First-principles data

1. pyrochlore Lu2Sn2O7: r2SCAN formation energy per atom -2.8 eV/atom
2. Na2PdH2 in I4/mmm: HSE06 formation energy per atom -0.3 eV/atom
3. Ta2Mo2Fe3 in P6/mmm: r2SCAN formation energy per atom 0.0 eV/atom
4. LiOH in Ama2: r²SCAN+D4 formation energy per atom -1.7 eV/atom; vs experiment: LiOH (tetragonal, P4/nmm): formation enthalpy = -484.9 kJ/mol (298 K)
5. YPb in P4/mmm: r2SCAN formation energy per atom -0.6 eV/atom
6. Sr2Co2O5 in Pbam: r²SCAN+U formation energy per atom -2.1 eV/atom
7. K2Sb2Si5O16 in P1: r2SCAN formation energy per atom -2.3 eV/atom
8. LiLuTe2 in P-421m: r²SCAN+rVV10 formation energy per atom -1.4 eV/atom
9. In2W3O12 in P2/c: r2SCAN formation energy per atom -2.2 eV/atom
10. HgPtSe3 in C2/m: r²SCAN+rVV10 formation energy per atom -0.3 eV/atom
11. Co16C in Im-3m: r2SCAN formation energy per atom 0.1 eV/atom
12. NaLu3ZnO6 in R-3c: r²SCANh formation energy per atom -3.0 eV/atom